First-principles data

r2SCAN meta-GGA gives an I substitutional on Se (I_Se) in ordered Cd₀.₅Hg₀.₅S₀.₇₅Se₀.₂₅ (Pm) (on 1 of 4 sublattice sites) (remark: doubtful) a substitution energy of 0.40 eV.